formula	space group	case	theory	net Bader charge of the Ga atom in the transition state [e]	magnetic moment of Ga at the transition state [Bohr magnetons]	defect relaxation volume in the saddle-point configuration [Å³]	shortest Ga–Al separation in the transition-state geometry [Å]	shortest Ga–Sc separation in the transition-state geometry [Å]
ScAl	Pm-3m	Ga migration by the vacancy mechanism, starting from Ga on Sc's site and a vacancy of Sc, whose lowest pair has Ga moved to Al's site	r2SCAN meta-GGA	-1.65	0	-7.5	2.68	2.70